hybrid DFT (HSE06) gives a near-interface V_Al in a pseudomorphic Al0.5Ga0.5N/GaN(0001) heterostructure (3.5 Å into the Al0.5Ga0.5N from interface 2, the N face, (000-1), of GaN against Al0.5Ga0.5N, at a site bonded to 4 N) (remark: one site in one model; the defect moves or rebonds away from this site; this method missed its lab check) an isotropic part of the 14N hyperfine tensor at the atom with the largest spin, charge state +2 of 53.7 MHz.